compound  symmetry  theory  remark  result
cubic GaAl3  Pm-3m  HISS  -  volume 16.3 Å^3/atom
orthorhombic Ni2Pt3CoSi3  Imm2  HSE06 hybrid DFT  doubtful: it includes the strain energy of another functional's geometry  formation energy from the elements -0.17 eV atom⁻¹
tetragonal NiW4Ta5  P4/mmm  PET-OMat-S (machine-learned potential)  without LO-TO splitting  highest phonon wavenumber at q = 0 (without LO–TO splitting) 196 1/cm
monoclinic La4H11F  Cm  HSE06 hybrid DFT  doubtful: it includes the strain energy of another functional's geometry  formation energy from the elements -0.96 eV atom⁻¹